Computed values

When Y2Th4SnSe12 (C2/m) is calculated with r²SCAN+rVV10, the shear modulus is 15 GPa and the Young's modulus is 39 GPa. We ran DFT-r2SCAN on SrSc₂Hf₂N₅ (C2/m, monoclinic) and found that its formation energy is -1.86 eV per atom. We ran DFT-r2SCAN on Bi₂CuO₄ (P4/ncc, tetragonal) and found that its magnetic moment is 0.00 μB per atom. We ran an optimally tuned hybrid (PBE-based, with a spin-orbit correction) on ordered Sn₀.₂₅Ge₀.₅Si₀.₂₅ (I4̄2d, tetragonal) and found that its calculated excess of the least direct gap over the band gap, by the optimally tuned hybrid is 0.13 eV.